With PBE, we obtain for YB [R-3m] a formation energy of -0.40 eV atom⁻¹.